interstitial C at the (8 -9 1 12)/(3 2 -5 -18) asymmetric grain boundary (64°) of hcp Ru, 106 sites prescreened with a machine-learned potential, this one at rank 44 from the most stable, 0.8 solute atoms per square nanometre by r2SCAN + Landauer transport (remark: this method missed its lab check on pure metals' clean boundaries) → RA_doped − RA_clean 0.035 fΩ m², AR 0.727 fΩ m², mean electron reflectivity seen from the (8 -9 1 12) grain 54.8 %, mean electron reflectivity seen from the (3 2 -5 -18) grain 56.6 %, Landauer–Büttiker conductance per unit area 0.7656 ×10¹⁵ S/m²
C at the asymmetric 33.6° grain boundary (-2 -13 5)/(-3 -3 2) (Σ33) in bcc Mo, energetically lowest configuration sampled, 2.86 solute atoms per square nanometre by r2SCAN + Landauer transport (remark: this method missed its lab check on pure metals' clean boundaries; a lower structure may exist) → RA_doped − RA_clean 0.175 fΩ m², AR 1.01 fΩ m², mean electron reflectivity seen from the (-2 -13 5) grain 55.5 %, mean electron reflectivity seen from the (-3 -3 2) grain 54.9 %, Landauer–Büttiker conductance per unit area 0.5444 ×10¹⁵ S/m²
W at the Σ5 (210)[001] symmetric tilt grain boundary in fcc Cu, substituted for Cu, areal solute concentration 3.5 atoms/nm² by PBEsol + Landauer transport (remark: the same calculation in r2SCAN missed its lab check on pure metals' clean boundaries; may not be converged) → RA_doped − RA_clean 0.625 fΩ m², AR 0.764 fΩ m², average reflection probability R 47.0 %, Landauer–Büttiker conductance per unit area 0.6151 ×10¹⁵ S/m²
NiAl bicrystal (CsCl structure type) with Al atoms replaced by Cl at its Σ9 (221)[1-10] symmetric tilt boundary, number of solute atoms per unit GB area = 1.35 nm⁻² by r2SCAN + Landauer transport (remark: this method missed its lab check on pure metals' clean boundaries; a lower structure may exist; may not be converged) → RA_doped − RA_clean 0.030 fΩ m², AR 1.14 fΩ m², average reflection probability R 54.8 %, Landauer–Büttiker conductance per unit area 0.4791 ×10¹⁵ S/m²